With HSE06 at r2SCAN's lattice, we obtain for the complex formed by Ti on the Hf site and interstitial N in monoclinic hafnium dioxide (P2$_{1}$/c) (charge +3, C1 symmetry, local vibrational mode: the 2nd highest of 2) (remark: its lab check passed, but had no case like this; the structure may be metastable in r2SCAN; may lie within the host's longitudinal optical band) a harmonic wavenumber (96-site cell) of 947 cm-1.
With rev-vdW-DF2, we obtain for the band of the umbrella of SiH3 bonded to Si (2 modes per cell) at the reacting site after the step Si2H6(g) → SiH3* + SiH3* (at an adatom and the nearest rest atom (bare Si and bare Si)) on clean Si(111)-2×2 with adatoms (1.5 nm² cell) (remark: the product may have lower forms) a harmonic wavenumber (intensity-weighted mean) of 834 cm-1.
Calculations on the band of the Si-O stretch of O bonded to Hf and Si (mixed with the Hf-O stretch of O bonded to Hf and Si; motion of the slab's own bonds; one mode per cell) at the reacting site before the step O-Hf(C5H5)(NMe2)2* → O-HfH(C5H5)(NMe2)* + MeN=CH2 (earlier: HfCp(NMe2)3 binds at O-H and loses NMe2 as HNMe2) on OH-terminated α-cristobalite SiO$_{2}$(101) with 4.9 single Si-OH groups per nm² (1.6 nm² cell) with rev-vdW-DF2 (remark: such values missed their lab check in r2SCAN+rVV10) yield a harmonic wavenumber of 1022 cm-1.
Calculations on the band of the scissor of NH2 bonded to Al (4 modes per cell) at the reacting site before the step N-H* + Hf(NMe2)4 → N-Hf(NMe2)3* + HNMe2 on AlN(10$\bar{1}$0) surface with each top-layer Al capped by one NH$_{2}$ and each top-layer N by one H (0.9 nm² cell) with r2SCAN+rVV10 yield a harmonic wavenumber (intensity-weighted mean) of 1559 cm-1 and a harmonic wavenumber with D in place of H of 1153 cm-1.
With r2SCAN+rVV10, we obtain for the band of the O-H stretch of hydrogen-bonded OH bonded to two Ga (the highest in wavenumber of 4 such; 2 modes per cell) on hydroxylated (010) face of β-phase Ga$_{2}$O$_{3}$ with singly coordinated OH at 5.8 nm⁻² and bridging OH at 5.8 nm⁻² (1.4 nm² cell) (remark: such values missed their lab check in r2SCAN+rVV10; noisy force constants) a harmonic wavenumber (intensity-weighted mean) of 3519 cm-1 and a harmonic wavenumber with D in place of H of 2563 cm-1.
With DFT-PBEsol, we obtain for the band of the C-C stretch of CH bonded to two C and Hf (mixed with the bend of CH bonded to two C and Hf; C-C stretch of CH3 bonded to C; the 3rd highest in wavenumber of 3 such; one mode per cell) at the reacting site after the step N-H* + Hf(MeCp)2Me(OMe) → N-Hf(MeCp)2(OMe)* + CH4 on (0001)-oriented β-Si$_{3}$N$_{4}$ with 6.0 NH$_{2}$ and 6.0 NH surface species per nm² (1.5 nm² cell) (remark: such values missed their lab check in r2SCAN+rVV10; the product may have lower forms) a harmonic wavenumber of 1248 cm-1.
With RPBE at r2SCAN's lattice, we obtain for the complex formed by antisite C on the Si sublattice and interstitial H in 4H-carborundum (4H polytype, charge 0, Cs symmetry, local vibrational mode: the highest of 5, mainly a stretch of C-H) (remark: rough, as the stretch pulls hard on its neighbours) a harmonic wavenumber of 2743 cm-1.
Calculations on C on the Al site in sapphire (aluminium oxide) (charge +1, C3 symmetry, local vibrational mode: the 2nd highest of 2, mostly of atoms other than the defect's C) with DFT-r2SCAN (remark: its lab check passed, but had no case like this) yield a harmonic wavenumber of 1044 cm-1.
With RPBE, we obtain for the complex formed by substitutional N and substitutional Si in alpha-germanium (at the measured lattice, charge +1, C3v symmetry, local vibrational mode: the highest of 4, shared by the defect's N and Si) a harmonic wavenumber (64-site cell, one k-point) of 493 cm-1.
Calculations on the complex formed by Be on the Ga site and interstitial H in zinc-blende gallium monoarsenide (charge 0, C3v symmetry, local vibrational mode: the 2nd highest of 4, 2-fold degenerate) with RPBE at r2SCAN's lattice yield a harmonic wavenumber (64-site cell, one k-point) of 582 cm-1.
Calculations on gaseous NbOBr2⁺ (singlet, cation of: dibromooxoniobium) with ωB97X-D3(BJ) yield a harmonic wavenumber (mode 1 of 6 in ascending order) of 80 cm-1, a harmonic wavenumber (mode 2 of 6 in ascending order) of 175 cm-1, a harmonic wavenumber (mode 3 of 6 in ascending order) of 220 cm-1, a harmonic wavenumber (mode 4 of 6 in ascending order) of 342 cm-1, a harmonic wavenumber (mode 5 of 6 in ascending order) of 395 cm-1 and a harmonic wavenumber (mode 6 of 6 in ascending order) of 1129 cm-1.
Calculations on gaseous SbHCl⁻ (singlet, anion of: chlorohydridoantimony) with ωB97X-D3(BJ) yield a harmonic wavenumber (mode 1 of 3 in ascending order) of 296 cm-1, a harmonic wavenumber (mode 2 of 3 in ascending order) of 603 cm-1 and a harmonic wavenumber (mode 3 of 3 in ascending order) of 1897 cm-1.
Calculations on the complex formed by Al on the Ga site and interstitial H in wurtzite gallium mononitride (P6$_{3}$mc) (charge -1, Cs symmetry, local vibrational mode: the 3rd highest of 6) with DFT-r2SCAN yield a harmonic wavenumber of 1284 cm-1 and a harmonic wavenumber (D in place of the defect's H) of 940 cm-1.
With HSE06 at r2SCAN's lattice, we obtain for N on the O site in indium gallium zinc oxide (P2/m) (Ga and Zn ordered in rows, charge -1, Cs symmetry, local vibrational mode: the highest of 2) (remark: its lab check passed, but had no case like this) a harmonic wavenumber of 765 cm-1.